harmonic transition-state theory on r2SCAN+rVV10//rev-vdW-DF2 run on surface reaction CH3CH2OH(ads) → CH3CH2O(ads) + H(ads) on Mo(110) precovered with 2.3 ethylcyclopentadienyl groups per nm², lateral cell area: 1.75 nm² (remark: the same calculation in rev-vdW-DF2 missed its lab check on clean surfaces' barriers; any barrier to entering the layer is left out) finished: log10 γ (reaction probability per gas-phase collision with the surface, no blocking by the layer, 300 °C) = -0.3